{"compound": "ordered Zr0.5Ti0.5N", "space_group": "P4/mmm, No. 123", "method": "DFT-PBE", "DOS within ~0.2 eV of E_F [states/eV per atom]": 0.408, "mean carrier speed at the Fermi energy [10⁵ m/s]": 7.441}